Calculated properties

Q: What does DFT (LDA) give for rhombohedral FeAl₂B₆ (R-3m, no. 166)?
A: The density of states within about 0.4 eV of the Fermi energy is 0.243 states/eV per atom, the spin polarization ratio near the Fermi energy is 22.50 % and the maximum local spin moment is 1.709 μ_B.

Q: What does DFT-PBE give for the neutral N vacancy in hexagonal WVN₂ (P6₃/mmc, no. 194) (supercell size: 32 atoms)?
A: The density of states within about 0.4 eV of the Fermi energy is 0.367 states/eV per atom.

Q: What does DFT-PBE give for a substitutional Au atom in face-centered cubic Pd (on 1 of 27 sublattice sites) (remark: doubtful)?
A: The density of states within about 0.4 eV of the Fermi energy is 1.591 states/eV per atom.

Task: estimate the DFT-r2SCAN result for the neutral Ni vacancy in trigonal MnFeNi (P3m1, no. 156) (supercell size: 27 atoms) (remark: doubtful: the cells may be in different spin or electronic states, so their differences needn't come from the stated change).
Answer: density of states within about 0.4 eV of the Fermi energy 0.892 states/eV per atom, spin polarization ratio near the Fermi energy -21.86 %, total magnetic moment per cell 56.99 μ_B and maximum local spin moment 2.860 μ_B

Task: estimate the r2SCAN+rVV10 result for monoclinic W₂TiVS₅Te₃ (Cm, no. 8) (remark: doubtful).
Answer: density of states within about 0.4 eV of the Fermi energy 0.429 states/eV per atom

Task: estimate the LAK result for Bi substituting for Ta (3-fold site) in TaTiN2 (P-6) (11.1% Bi).
Answer: density of states within about 0.4 eV of the Fermi energy 0.311 states/eV per atom

Task: estimate the DFT-PBE result for HfNbAl6 (C2/m).
Answer: density of states within about 0.4 eV of the Fermi energy 0.274 states/eV per atom

Task: estimate the DFT-PBEsol result for Cu substituting for Ag (14-fold site) in Mg3Ag4In (R-3m) (1 in 16).
Answer: density of states within about 0.4 eV of the Fermi energy 0.261 states/eV per atom

Q: What does DFT-PBEsol give for Ti substituting for Zr (site 3 of 3) in HfZrN2 (P3m1) (16.7% Ti)?
A: The density of states within about 0.4 eV of the Fermi energy is 0.339 states/eV per atom.

Task: estimate the DFT-r2SCAN result for TiPdGe (P31m).
Answer: density of states within about 0.4 eV of the Fermi energy 0.572 states/eV per atom

Q: What does DFT-PBE give for a Rb-for-Cs substitution in cubic CsHg₂ (Fd-3m, no. 227) (on 1 of 8 sublattice sites) (remark: doubtful)?
A: The density of states within about 0.4 eV of the Fermi energy is 0.708 states/eV per atom.

Q: What does LAK give for cubic SnGe (F-43m, no. 216)?
A: The density of states within about 0.4 eV of the Fermi energy is 0.035 states/eV per atom.

Task: estimate the DFT-PBEsol result for a C-for-B substitution in orthorhombic V₅B₂Si (Fmmm, no. 69) (on 1 of 8 sublattice sites).
Answer: density of states within about 0.4 eV of the Fermi energy 0.434 states/eV per atom

Q: What does DFT-PBE give for neutral W on the Zr site in rhombohedral ZrWCB (R3m, no. 160) (supercell size: 28 atoms)?
A: The density of states within about 0.4 eV of the Fermi energy is 0.352 states/eV per atom.

Q: What does DFT-PBE give for orthorhombic ZrP₂ (Pnma, no. 62)?
A: The density of states within about 0.4 eV of the Fermi energy is 0.172 states/eV per atom.

Q: What does DFT-PBE give for Au substituting for Pt (6-fold site) in Pt2HgSe3 (P-3m1) (25% Au)?
A: The density of states within about 0.4 eV of the Fermi energy is 0.284 states/eV per atom.

Q: What does DFT-PBE give for an As-for-Si substitution (next to 4 Co) in trigonal Co₂NiSi₆ (P-3m1, no. 164) (on 1 of 24 sublattice sites)?
A: The density of states within about 0.4 eV of the Fermi energy is 0.239 states/eV per atom.

Q: What does DFT-PBEsol give for a Ga-for-Al substitution (14-fold site) in orthorhombic PtNi₂Al₃ (Cmmm, no. 65) (with 16.7% gallium)?
A: The density of states within about 0.4 eV of the Fermi energy is 0.381 states/eV per atom.

Q: What does DFT-PBE give for hexagonal MoTaTe₄ (P-6m2, no. 187)?
A: The density of states within about 0.4 eV of the Fermi energy is 0.434 states/eV per atom.

Task: estimate the optB88-vdW result for hexagonal ReSSe (P-6m2, no. 187).
Answer: density of states within about 0.4 eV of the Fermi energy 0.772 states/eV per atom

Task: estimate the GFN1-xTB (tight binding) result for the neutral Si vacancy (next to 4 Si) in trigonal Si₄Ge₃Sn (P3m1, no. 156) (supercell size: 32 atoms).
Answer: density of states within about 0.4 eV of the Fermi energy 0.265 states/eV per atom

Task: estimate the DFT-PBEsol result for rhombohedral SnGe₃ (R3m, no. 160).
Answer: density of states within about 0.4 eV of the Fermi energy 0.085 states/eV per atom

Task: estimate the DFT-r2SCAN result for a substitutional Cd atom in face-centered cubic Al (with 3.7% cadmium) (remark: doubtful: the k-mesh, or the interpolation on it, may be too coarse).
Answer: density of states within about 0.4 eV of the Fermi energy 0.368 states/eV per atom

Task: estimate the TPSS result for a Se-for-P substitution (next to 3 Mn and 6 Ni) in hexagonal MnNiP (P-62m, no. 189) (with 16.7% selenium).
Answer: density of states within about 0.4 eV of the Fermi energy 0.654 states/eV per atom, spin polarization ratio near the Fermi energy -36.87 %, total magnetic moment per cell 13.67 μ_B and maximum local spin moment 2.397 μ_B